DFT results

With r²SCAN-D4//PBE0-D3(BJ), we obtain for the gas-phase reaction Cu(acac)(NCMe) → Cu(acac) + MeCN (NCMe: acetonitrile, acac: acetylacetonato) (remark: this method missed its lab check) a bond dissociation energy at 298 K (as an enthalpy) of 144.1 kJ mol⁻¹.
Calculations on the etch step *TiF + *O + HF(g) + HF(g) → *TiF-F + *O-H + HF(g) (HF splitting its H-F bond over TiF and O, with a second HF as the proton's relay) on fluorinated rutile TiO2(110), with 5.2 terminal F and 5.2 bridging F per nm² (1.15 nm² cell) with ωB97M-V//r²SCAN+rVV10 (remark: not checked against measurements; a better way to the gas may need less; sensitive to the slab's thickness; the surface is metastable, as it has a lower form) yield an overall barrier including desorption (largest rise from any state to a later one) of 1.49 eV.
Calculations on the N + Mn system (two neutral atoms in free space) (ΔE = E_pair − ΣE_atom, lowest electronic state identified) with scalar-relativistic LDA (remark: not checked against measurements) yield an interatomic potential energy U(r) at r = 0.9 Å of 27.05 eV, an interatomic potential energy U(r) at r = 1 Å of 12.70 eV, an interatomic potential energy U(r) at r = 1.1 Å of 4.353 eV, an interatomic potential energy U(r) at r = 1.2 Å of -0.485 eV, an interatomic potential energy U(r) at r = 1.3 Å of -3.081 eV and an interatomic potential energy U(r) at r = 1.4 Å of -4.225 eV.
With rev-vdW-DF2, we obtain for SiHBr2_ads → SiHBr_ads + Br_ads on silicon-terminated tetragonal MoSi2(112) (remark: this method missed its lab check; the saddle is mainly another motion than the bond's breaking) an activation energy from the adsorbed reactant of 0.12 eV.
With RPBE//rev-vdW-DF2, we obtain for BH* → B* + H* on Cu(111) an activation energy from the adsorbed reactant of 1.47 eV.
With HSE06 on r²SCAN+rVV10 geometries, we obtain for In-doped, O-deficient tetragonal ZrO2 (P42/nmc) with In on 6.25% of cation sites and compensating vacancies on 1.56% of O sites (zero pressure, one Zr30In2O63 SQS) (remark: the same calculation in r2SCAN+rVV10 missed its lab check) a relative energy with respect to the ferroelectric Pca2_1 phase of 19.2 meV per formula unit.
With HSE06 on r²SCAN geometries, we obtain for an In atom (bonded to 6 O; 3.19 Å from the defect) at interstitial H (charge +1; as a hydroxyl; nearest metals In at 2.6 Å, In at 2.7 Å, In at 2.8 Å, Ga at 2.8 Å and Zn at 2.9 Å) in a-InGaZnO4 model prepared by cooling at 270 K/ps (remark: such values missed their lab check, which had only other elements; a learned potential made the glass; includes a lasting rearrangement of the glass) a ¹¹⁵In quadrupolar coupling constant C_Q of 178 MHz.
Calculations on the electron-induced loss of a singly charged hydrogen cation from gas-phase BH2(OH2) leaving neutral BH(OH2) and 2 free electrons with r²SCAN-D4//ωB97X-D3(BJ) (remark: not checked against measurements; a structure keeps a stray imaginary mode; the neutral has a lower form) yield a thermodynamic threshold (T = 0 K) of 17.66 eV.
With HSE06 + Boltzmann transport with a constant mean free path, we obtain for beta-LuAlB4 (r2SCAN-optimized geometry with lattice parameters c < a < b) (remark: not checked against measurements) a transverse orbital magnetoresistance Δρ/ρ at Bλ = 100 T nm (averaged over three axes) of 3.7 %, a transverse orbital magnetoresistance Δρ/ρ at Bλ = 1000 T nm (averaged over three axes) of 65 %, an orbital magnetoresistance with field parallel to current (average of three axes, B times mean free path = 100 T nm) of 2.0 % and an orbital magnetoresistance with field parallel to current (average of three axes, B times mean free path = 1000 T nm) of 25 %.
With r²SCAN+rVV10 on rev-vdW-DF2 geometries, we obtain for one Nb atom on a free-standing trigonal-prismatic (1H) TaS2 monolayer lacking one S atom in the upper face and the S atom directly beneath it (remark: this method missed its lab check; noisy, as this method makes the sheet falsely magnetic; a lower state that displaces an atom of the sheet isn't counted) a binding strength at the deepest site, measured from the isolated atom (positive if bound) of 6.29 eV and an energy change from an adatom on the pristine sheet to the most stable site of -0.36 eV.
With PBE0-D3(BJ)//ωB97X-D3(BJ), we obtain for the gas-phase ion-pair formation e⁻ + Hhfac → hfac⁺ (rearranged) + H⁻ + e⁻ (parent molecule: hexafluoroacetylacetone (enol), hfac: the neutral radical of the hexafluoroacetylacetonato ligand) (remark: not checked against measurements) a thermodynamic threshold (T = 0 K) of 13.60 eV.
With PBEsol on r²SCAN geometries, we obtain for one impact of a neutral 6.8 eV Xe atom on bare Pt(111) slab (projectile launched 30° from the normal, aimed to miss one top-layer platinum atom by 1.27 Å and another by 1.59 Å, 0 K substrate, taken when the projectile feels the strongest force) (remark: not checked against measurements; one trajectory, not a mean) a potential energy referenced to the undisturbed surface and a distant projectile of 2.85 eV.
With ωB97X-D3(BJ), we obtain for gaseous RhMeCl⁻ (triplet, anion of: chloro(methyl)rhodium) a vibrational zero-point energy of 0.934 eV, a minimum harmonic frequency ω_min of 80 1/cm and a harmonic wavenumber of the highest-frequency mode of 3073 1/cm.
Calculations on SiCl3CH3_ads → SiCl2CH3_ads + Cl_ads on silicon-terminated tetragonal WSi2(112) with RPBE//rev-vdW-DF2 (remark: not checked against measurements) yield a reaction energy for separately adsorbed reactants and products of -1.25 eV.
With HSE06-D3(BJ)//r²SCAN+rVV10, we obtain for the etch step (*N)2(*NH)Si(NH2) + HF(g) → (*N)2(*NH)SiF + NH3(g) (HF replacing NH2) on a-Si3N4 (NH2 areal density = 4.3 nm⁻², NH areal density = 4.3 nm⁻²) (initial coordination shell of the reacting Si: 4 N at 1.71, 1.71, 1.81 and 1.85 Å, scissile bond 1.71 Å, supercell area 1.16 nm²) (remark: r2SCAN+rVV10 missed its lab check on barriers; its edge-sharing tetrahedra may be unusually reactive; one patch of a glass that a learned potential made; one site of one small amorphous model; other bonds change too; the surface is metastable, as it has a lower form) an activation barrier (from an intermediate) of 0.95 eV, a TS energy relative to isolated reactants of 0.22 eV, a reverse barrier height (from an intermediate state) of 1.88 eV and an overall energy barrier (largest increase from any state to a subsequent one, including desorption) of 0.95 eV.
With optB88-vdW//r²SCAN+rVV10, we obtain for the reaction Ge2H6 → GeH3* + GeH3* on clean (100) surface of Si0.5Ge0.5 with p(2×2) ordering of buckled dimers (1.22 nm² surface unit cell) (remark: not checked against measurements; one random arrangement of the alloy) an adsorbed-product state energy with respect to the isolated reactants of -1.94 eV.
Calculations on an N atom (in H3N2; bonded to H and N, and to 2 Rh of the surface) of the adsorbed product of the step N2H4 → NHNH2* + H* (N2H4 dissociates at a bond to H) on clean (111) surface of rhodium (θ = 1.01 nm⁻²) with r²SCAN on r²SCAN+rVV10 geometries (remark: the product may have lower forms) yield a ground-state q_Bader(N) of -0.70 e, a QTAIM charge of N in the presence of the core hole, including the hole's charge of -0.81 e and a screening electrons gained by the adsorbate with the core hole (Bader count, which overstates charge transfer) of 0.72.
With RPBE//rev-vdW-DF2, we obtain for the fragmentation of adsorbed CH3NC(CH2)N into CH2CN and CH3N adspecies on Al-terminated RuAl(100) an activation energy from the adsorbed reactant of 1.18 eV.
With ωB97X-D3(BJ), we obtain for gaseous RuH(PF3)3⁺ (singlet, cation of: hydridotris(trifluorophosphine)ruthenium) a Ru–H distance of 1.539 Å, a shortest central atom–ligand distance d(Ru–P) of 2.126 Å, a longest Ru–P distance from the central atom to a ligand of 2.286 Å, a θ_min(H–Ru–P) of 84 deg, a ∠(H–Ru–P)_max of 85 deg and a minimum bond angle θ(P–Ru–P) of 91 deg.
With harmonic transition-state theory on RPBE//rev-vdW-DF2, we obtain for the reaction Ir(EtCp)(cod)* → Ir(EtCp)* + cod* on Ir(111) (cod: 1,5-cyclooctadiene) (remark: DFT didn't follow the whole path) a log10 k_b (s⁻¹ per site, unit coverages) at 300 °C of -15.8 and a log10 of the reactive sticking coefficient at 300 °C of -27.4.
Calculations on interstitial H near the interface of amorphous ZrO2 on amorphous Al2O3 (2.8 Å into the amorphous ZrO2 from interface 1, bonded to 1 O at charge +1, bonded to 2 Zr at charge -1) with TASK (remark: one site in one model; shallow levels aren't counted; its depth differs with its charge) yield an equilibrium trap charge state with E_F at E_v of a-ZrO2 of 1 e and a defect charge state with the Fermi level at the conduction band edge of amorphous ZrO2 of -1 e.
Calculations on gaseous RhCl3 (name: rhodium trichloride) with CCSD(T)//ωB97X-D3(BJ) (remark: not checked against measurements; a ground state's spin is unsure) yield a vertical ionization potential of 10.03 eV, an adiabatic ionization energy (AIE) of 10.01 eV and an adiabatic electron affinity EA_ad of 4.14 eV.
Calculations on the vapor-phase ligand metathesis of RuF5 with AlH3 giving RuHF4 and AlH2F with ωB97X-D3(BJ) yield a Ru-H distance (new bond, first product) of 1.55 Å, a MBO of the newly formed Ru–H bond in product 1 of 0.93, a first product's Hirshfeld charge on ruthenium of 0.88 e, an Al-F bond length in the second product (bond formed by the reaction) of 1.66 Å, a Mayer bond order of the new Al-F bond in the second product of 1.08 and a Hirshfeld (stockholder) charge on the second product's Al atom of 0.61 e.
Calculations on O vacancy with added H near the amorphous HfO2/amorphous InGa3Zn2O8 interface (2.5 Å from interface 1 on the amorphous InGa3Zn2O8 side) with DFT-HSE06 (remark: one site in one model; includes a wider rearrangement of the stack; a lower structure may be missing; the passivant doesn't stay bonded at the defect; not checked against measurements) yield a H binding energy with E_F at the valence band edge of a-InGa3Zn2O8 (free-atom reference, positive = bound) of 5.98 eV and an energy gain on capture of a free H atom (positive if bound), Fermi level at the centre of the a-InGa3Zn2O8 gap of 4.55 eV.
Calculations on the reaction AlMe3 → C3H8Al* + H* (by C-H scission; AlMe3 = trimethylaluminium) on bare ruthenium(0001) (A = 1.01 nm², P = 10 Pa) with transition-state theory on rev-vdW-DF2//r²SCAN+rVV10 (remark: this method missed its lab check on sticking probabilities; a lower path may exist; other bonds change too; with estimated vibrations) yield a common logarithm of the rate coefficient for the reverse process (per second) at 250 °C of -0.3.
With DFT-r2SCAN, we obtain for interstitial N next to interstitial N in 4H-SiC (space group P63mc) (4H polytype, charge -2, Cs symmetry, local vibrational mode: the 5th highest of 6 found about its light atoms, in a phonon gap) (remark: its lab check passed, but had no case like this; further local modes may be missing) a harmonic frequency of 707 1/cm and a harmonic vibrational wavenumber after double ¹⁴N → ¹⁵N substitution of the defect's two N atoms of 702 1/cm.
With DFT-r2SCAN, we obtain for cleavage on the (11-20) plane of TaN (space group P-6m2) (WC-type structure, cut between atomic planes 1.47 Å apart, with Ta and N outermost on both sides) (remark: r2SCAN probably overstates the clean faces' magnetism) a cohesive stress at a rigid separation of 1.05 Å of 46.8 GPa, a cohesive stress at a rigid separation of 1.4 Å of 19.9 GPa, a cohesive stress at a rigid separation of 1.9 Å of 6.52 GPa, a cohesive stress at a rigid separation of 2.6 Å of 2.20 GPa and a cohesive stress at a rigid separation of 3.6 Å of 0.77 GPa.
With LDA on r²SCAN+rVV10 geometries, we obtain for an isolated slab with 5 metal-atom layers built from bulk P21/c HfO2 in the (111) orientation (each surface carrying 2 added H2O per 49 Å²) (remark: the same calculation in r2SCAN+rVV10 missed its lab check) a surface energy (mean of both faces, relative to the crystal and free H2O at 0 K) of 0.25 J/m^2 and an energy of adsorption on the initially bare film, per H2O (negative when energetically favoured) of -2.111 eV.
With rev-vdW-DF2, we obtain for a Si3H8 surface species on the mixed Ni–Si termination of NiSi(111) with cyclopentadienyl (Cp) preadsorbed at an areal density of 1.9 nm⁻² (1.54 nm² surface supercell) (remark: this method missed its lab check on clean surfaces; an adsorbed state may be short-lived; the clean surface's cell may differ in width) a ΔE_ads relative to the clean surface (positive = weaker adsorption) of 0.00 eV.
With DFT-PBEsol, we obtain for a single titanium atom adsorbed on the silicon-terminated (100) face of TiSi in the FeB structure (ideal bulk truncation, energetically most favorable termination) (remark: not checked against measurements; uses lower magnetic states in which it wasn't relaxed; this ideal face wouldn't be stable in equilibrium) an E_f^eff at 300 °C (relative to stoichiometric bulk) of -0.11 eV.
Calculations on Mo_Si in CoSi2(111) (Si termination, depth 4.5 Å) with RPBE on rescaled rev-vdW-DF2 geometries (remark: the same calculation in rev-vdW-DF2 missed its lab check on pure metals; the thin clean slab is slightly more stable with its upper planes slid) yield an E_sub (Mo replacing Si, solid Mo and Si as references) of 0.51 eV and a segregation energy relative to the equivalent site 6.1 Å below the surface (negative if this site is favored) of 0.02 eV.
With r²SCAN+rVV10, we obtain for the reaction H* + H* → H2(g) (recombinative desorption) at neighbouring atoms of two dimers in one row (Si-H and Si-H) on otherwise clean Si(001)-2×1, with one Ga atom as the first atom's partner in its dimer (2.36 nm² cell) (remark: a bare dimer is flat rather than buckled in some state) a R(H-H) in the transition-state geometry, new bond of 0.81 Å, a TS bond length of the shorter of the two Si–H bonds that are cleaved of 2.21 Å, a TS bond length of the longer of the two Si–H bonds that are cleaved of 2.24 Å and a lower bound on the TS imaginary frequency of 248 1/cm.